First-principles data

Formula	Method	Barrier height for electrons going from the bottom layer to the top layer [eV]
GaS/Sb2Te2Se heterobilayer	r²SCAN+rVV10 with HSE06 band edges	0.922
HfSSe/PtTeS heterobilayer	r²SCAN+rVV10 with HSE06 band edges	0.428
MoSeS/MoS2 heterobilayer	r²SCAN+rVV10 with HSE06 band edges	-0.198
Mo0.5W0.5Se2/WTeS heterobilayer	r²SCAN+rVV10 with HSE06 band edges	0.687
PtTeSe/WTeSe heterobilayer	r²SCAN+rVV10 with HSE06 band edges	-0.539
MoSTe on MoSeS	r²SCAN+rVV10 with HSE06 band edges	0.989
WS2/ZrNI heterobilayer	r²SCAN+rVV10 with HSE06 band edges	0.412
GaSe/GaS heterobilayer	r²SCAN+rVV10 with HSE06 band edges	0.182
MoS2/MoSi2N4 heterobilayer	r²SCAN+rVV10 with HSE06 band edges	-0.567
Mo0.25W0.75Se2/ZrSe2 heterobilayer	r²SCAN+rVV10 with HSE06 band edges	1.261
Cu2WS4/MoSi2N4 heterobilayer	r²SCAN+rVV10 with HSE06 band edges	-0.314
PtSTe/PtS2 heterobilayer	r²SCAN+rVV10 with HSE06 band edges	0.260
WTeSe on MoTe2	r²SCAN+rVV10 with HSE06 band edges	-0.153
WSi2N4/SnSe heterobilayer	r²SCAN+rVV10 with HSE06 band edges	0.139
MoTe2/GaS heterobilayer	r²SCAN+rVV10 with HSE06 band edges	-0.179
Mo0.25W0.75S2 on PtS2	r²SCAN+rVV10 with HSE06 band edges	0.356